Compound; Case; Theory; Remark; +1/-1 trap level above the valence band edge of 4H-SiC [eV]; 0/-1 trap level above the valence band edge of 4H-SiC [eV]
O vacancy with added F near the interface of SiO2 on the polar faces of 4H-SiC; depth 0.9 Å in a-SiO₂ from interface 1, on Si-face 4H-SiC (0001); r²SCAN; "one site in one model; the passivant doesn't stay bonded at the defect; the same calculation in HSE06 missed its lab check"; 2.32; 2.31